First-principles data

compound, symmetry, system, theory, remark, result
hafnium(IV) oxide, Pca21, "C_{O} center, charge +1, spin 1/2, on the O site with 4 Hf at a mean 2.18 Å, about C1 symmetry, nucleus: Hf with 6 O at 2.02 to 2.35 Å and 1 C at 2.51 Å, 2.51 Å from the atom with the most spin", HSE06, the electron may be partly the host's own, net unpaired spin inside the atomic Voronoi polyhedron 0.039 electrons; site-projected net spin of s character (PAW sphere) 0.001 electrons; local p-channel spin population (PAW-sphere projection) 0.004 electrons; d contribution to the site's PAW-sphere spin magnetisation 0.024 electrons
diamond cubic elemental silicon, Fd-3m, "Mo_{i} center, charge +1, spin 1/2, about C3v symmetry, nucleus: Mo with 10 Si at 2.43 to 2.80 Å, part of the defect and with the most spin", PBEsol on HSE06 geometries, sensitive to the k-mesh, net unpaired spin inside the atomic Voronoi polyhedron 0.122 electrons
4H-carborundum, P63mc, "Mn_{Si} center, 4H polytype, charge -1, spin 2, on the quasi-cubic site of Si, about Cs symmetry, nucleus: Si with 4 C at 1.87 to 1.91 Å, 3.1 Å from the atom with the most spin, mean of 3 alike", r²SCAN on HSE06 geometries, -, net unpaired spin inside the atomic Voronoi polyhedron 0.021 electrons
quartz (silicon(IV) oxide), P3221, "Al_{Si} center, charge +1, spin 1, about C2 symmetry, nucleus: Si with 4 O at 1.60 to 1.63 Å, 3.87 Å from the atom with the most spin, mean of 2 alike", HSE06, "HSE06, which gave the structure, may spread the hole too far", net unpaired spin inside the atomic Voronoi polyhedron -0.001 electrons; local p-channel spin population (PAW-sphere projection) -0.001 electrons; d contribution to the site's PAW-sphere spin magnetisation 0.001 electrons
beta-trisilicon tetranitride, -, "Si_{N}-v_{N} associate, charge -3, spin 1/2, on the N site with 3 Si at a mean 1.74 Å and the N site with 3 Si at a mean 1.74 Å, about C1 symmetry, nucleus: Si with 4 N at 1.71 to 1.75 Å, 3.23 Å from the atom with the most spin", PBEsol on HSE06 geometries, -, net unpaired spin inside the atomic Voronoi polyhedron 0.017 electrons
wurtzite zinc monoxide, -, "N_{O}-v_{Zn} associate, charge 0, spin 1/2, about C1 symmetry, nucleus: Zn with 3 O at 1.96 to 1.99 Å and 1 N at 1.99 Å, 1.99 Å from the atom with the most spin", r²SCAN on HSE06 geometries, this charge is never the stable one, net unpaired spin inside the atomic Voronoi polyhedron 0.012 electrons